Calculated properties

With TASK, we obtain for a Ge3≡Ge• dangling bond near the GeO2/Ge(001) interface (1.4 Å into the Ge from interface 2) (remark: one site in one model; shallow levels aren't counted) a stable charge state at the Ge VBM of 0.00 e and an equilibrium charge state at E_F = E_C in Ge of -1 e.